First-principles data

GGA-PBEsol run on orthorhombic Rh2Si (Pnma, orthorhombic), (100) facet, film 5.4 angstroms in thickness finished: surface energy = 2.57 J/m2
PET-OMAD-S (machine-learned potential) run on AgAl3 (P4/nmm), (100) surface, 12.9 Å film finished: surface energy = 1.11 J/m2
r²SCAN run on MAX-phase AlTi2N, (10-10) facet, film 10.3 angstroms in thickness finished: surface energy = 2.76 J/m2
GGA-PBEsol run on tetragonal Ni2RhSc3 (P4/mmm, tetragonal), (110) facet, film 4.4 angstroms in thickness finished: surface energy = 1.46 J/m2
HISS run on tetragonal CuGdOSe (P4/nmm, tetragonal), (100) facet, film 3.9 angstroms in thickness (remark: doubtful: it includes the strain energy of another functional's geometry) finished: surface energy = 0.75 J/m2
GGA-PBEsol run on monoclinic AlIn3N3P (Cm, monoclinic), (010) facet, film 3.6 angstroms in thickness finished: surface energy = 1.29 J/m2
HISS run on rhombohedral B4PAsSb2 (R3m, rhombohedral), (11-20) facet, film 8.7 angstroms in thickness (remark: doubtful: it includes the strain energy of another functional's geometry) finished: surface energy = 1.37 J/m2
GGA-PBEsol run on orthorhombic FeLiN (Pmn21, orthorhombic), (100) facet, film 7.1 angstroms in thickness finished: surface energy = 1.87 J/m2
PET-OMAD-S (machine-learned potential) run on orthorhombic Ti2HfN2 (Immm, orthorhombic), (010) facet, film 6.1 angstroms in thickness finished: surface energy = 1.83 J/m2
GGA-PBEsol run on orthorhombic ZnRhCa (Pnma, orthorhombic), (010) facet, film 8.7 angstroms in thickness finished: surface energy = 1.10 J/m2
PET-MAD-S 1.6 (machine-learned potential) run on CsAcS2 (R3m), (11-20) surface, 6.6 Å film finished: surface energy = 0.71 J/m2
TM run on orthorhombic PdPt2B (Cmcm, orthorhombic), (100) facet, film 8.4 angstroms in thickness (remark: doubtful: it includes the strain energy of another functional's geometry) finished: surface energy = 2.16 J/m2
SevenNet-0 (machine-learned potential) run on orthorhombic Ti3C2N (Immm, orthorhombic), (010) facet, film 4.3 angstroms in thickness finished: surface energy = 1.71 J/m2
r2SCAN+rVV10 run on cubic PbRa2TeO6 (Fm-3m, cubic), (110) facet, film 6.2 angstroms in thickness finished: surface energy = 0.72 J/m2
HSE12 run on Ta4Nb4Mo (I4/mmm), (100) surface, 9.8 Å film (remark: doubtful: it includes the strain energy of another functional's geometry) finished: surface energy = 2.57 J/m2
r²SCAN run on Sc2C (P-3m1), (10-10) surface, 11.4 Å film (remark: doubtful: the cells may differ in a second way, such as a distortion that only some of them made, so their differences needn't come from the stated change) finished: surface energy = 1.64 J/m2
HSE run on BaZnTiSe4 (P4/nbm), (100) surface, 16.3 Å film finished: surface energy = 0.18 J/m2
r²SCAN run on cubic zirconium(IV) sulfide (Fd-3m, cubic), (001) facet, film 10.3 angstroms in thickness finished: surface energy = 0.55 J/m2
HISS run on monoclinic MoTa (C2/m, monoclinic), (100) facet, film 11.9 angstroms in thickness (remark: doubtful: it includes the strain energy of another functional's geometry) finished: surface energy = 3.38 J/m2
HSE run on rhombohedral Rh2V3Ta3 (R32, rhombohedral), (10-10) facet, film 4.0 angstroms in thickness (remark: doubtful: it includes the strain energy of another functional's geometry) finished: surface energy = 2.97 J/m2
HSE run on hexagonal Ni4Zr3Si2 (P-62m, hexagonal), (10-10) facet, film 5.4 angstroms in thickness (remark: doubtful: it includes the strain energy of another functional's geometry) finished: surface energy = 2.39 J/m2
PET-OMAD-S (machine-learned potential) run on trigonal Rh2RuZr3 (P-3m1, trigonal), (10-10) facet, film 8.0 angstroms in thickness finished: surface energy = 1.75 J/m2
GGA-PBEsol run on tetragonal Al2GaCo3 (P4/mmm, tetragonal), (110) facet, film 6.0 angstroms in thickness finished: surface energy = 2.23 J/m2
PET-OMAD-S (machine-learned potential) run on tetragonal SnScSr (P4/nmm, tetragonal), (100) facet, film 4.8 angstroms in thickness finished: surface energy = 0.74 J/m2